DFT results

At the r²SCAN level, orthorhombic YSc4Si4 (space group P212121, orthorhombic) shows a calculated energy gap of 0.00 eV.